Simulation summary

According to DD-PBE0 on HSE06 geometries, the (Oᵢ + Oᵢ) complex in HfO₂ (hafnia) in Pca2₁, no. 29 (charge +1, spin 1/2, about C1 symmetry, nucleus: O with 1 O at 1.32 Å and 2 Hf at 2.15 to 2.18 Å, part of the defect and with the most spin) (remark: this charge is never the stable one; the electron may be partly the host's own) has an a_iso(¹⁷O) of -43.4 MHz, a ¹⁷O dipolar hyperfine coupling T (A∥ = a_iso + 2T) of -92.5 MHz and a net unpaired spin inside the atomic Voronoi polyhedron of 0.508 electrons.
At the r²SCAN on HSE06 geometries level, Li on Al's site in α-Al2O3 in R-3c (charge -1, spin 1/2, about C1 symmetry, nucleus: O with 3 Al at 1.79 to 1.90 Å and 1 Li at 1.90 Å, 2.95 Å from the atom with the most spin) (remark: in a test radical the isotropic part was over 25% off the all-electron value) shows an a_iso(¹⁷O) of -4.15 MHz and a ¹⁷O dipolar hyperfine coupling T (A∥ = a_iso + 2T) of -5.34 MHz.
According to DFT-HSE06, the (Mg(Si) + Naᵢ) complex in low quartz (silicon dioxide) (charge 0, spin 1/2, about C1 symmetry, nucleus: O with 2 Si at 1.62 Å, 4.82 Å from the atom with the most spin) has an a_iso(¹⁷O) of -8.20 MHz, a ¹⁷O dipolar hyperfine coupling T (A∥ = a_iso + 2T) of -2.31 MHz, a C_Q(¹⁷O) of -5.31 MHz, a η of 0.26, a net unpaired spin inside the atomic Voronoi polyhedron of 0.012 electrons and a s contribution to the site's PAW-sphere spin magnetisation of 0.001 electrons.
According to r²SCAN on HSE06 geometries, Ru(Zr) in monoclinic zirconium dioxide in P2₁/c, no. 14 (charge -3, spin 1/2, about C1 symmetry, nucleus: O with 1 Ru at 2.06 Å and 3 Zr at 2.10 to 2.22 Å, 2.06 Å from the atom with the most spin) (remark: this charge is never the stable one; in a test radical the isotropic part was over 25% off the all-electron value) has an a_iso(¹⁷O) of -12.6 MHz and a ¹⁷O dipolar hyperfine coupling T (A∥ = a_iso + 2T) of -7.40 MHz.
According to PBEsol on HSE06 geometries, the (Ge(Ga) + Zn(Ga)) complex in monoclinic gallium(III) oxide (charge +1, spin 1/2, on the Ga site with 4 O at a mean 1.84 Å and the Ga site with 4 O at a mean 1.84 Å, about C1 symmetry, nucleus: O with 2 Ga at 1.91 to 2.03 Å and 1 Zn at 2.01 Å, with the most spin) has an a_iso(¹⁷O) of -35.5 MHz, a ¹⁷O dipolar hyperfine coupling T (A∥ = a_iso + 2T) of -79.0 MHz, a C_Q(¹⁷O) of -4.76 MHz and a net unpaired spin inside the atomic Voronoi polyhedron of 0.513 electrons.
At the PBEsol on HSE06 geometries level, the (La(Hf) + Y(Hf)) complex in ordered Hf₀.₅Zr₀.₅O₂ in Pc, no. 7 (polar orthorhombic phase, Hf and Zr in alternate (001) planes, charge -1, spin 1/2, about C1 symmetry, nucleus: O with 1 O at 2.13 Å, 1 Hf at 2.19 Å, 2 Zr at 2.19 to 2.28 Å and 1 Y at 2.38 Å, 2.13 Å from the atom with the most spin) (remark: this charge is never the stable one) shows an a_iso(¹⁷O) of -45.9 MHz, a ¹⁷O dipolar hyperfine coupling T (A∥ = a_iso + 2T) of -54.4 MHz, a C_Q(¹⁷O) of -5.27 MHz and a net unpaired spin inside the atomic Voronoi polyhedron of 0.346 electrons.
At the DFT-HSE06 level, the (N(O) + Hᵢ) complex in rock salt magnesia (charge +1, spin 1/2, about Cs symmetry, nucleus: O with 6 Mg at 2.05 to 2.12 Å, 3.0 Å from the atom with the most spin, mean of 2 alike) shows an a_iso(¹⁷O) of -0.41 MHz, a ¹⁷O dipolar hyperfine coupling T (A∥ = a_iso + 2T) of -2.14 MHz, a C_Q(¹⁷O) of -0.23 MHz, a η of 0.70, a net unpaired spin inside the atomic Voronoi polyhedron of 0.010 electrons and a spin-up minus spin-down p occupation in the atom's PAW sphere of 0.009 electrons.